DFT results

TlNiAsO₄ (C2/c) / PBE+U / a-axis lattice constant 6.479 Å / cell length b 7.705 Å / lattice constant c 18.54 Å / β (conventional cell) 95.30 °
CdSn2ZnO4 (Pmm2), at 9 GPa / r2SCAN+D3(BJ) / a-axis lattice constant 5.345 Å / cell length b 5.405 Å / lattice constant c 3.849 Å / crystallographic density D_x 7.158 g/cc / average nearest-neighbor distance 2.055 Å / shortest Sn–neighbor distance in the first coordination shell 2.142 Å